Simulation summary

We ran r²SCAN on Mn3Fe (Cmcm) and found that its interband ε2 (0.5 eV) is 53, its interband ε2 (0.75 eV) is 48, its interband ε2 (1 eV) is 38, its interband ε2 (1.25 eV) is 32, its interband ε2 (1.5 eV) is 30 and its interband ε2 (2 eV) is 27.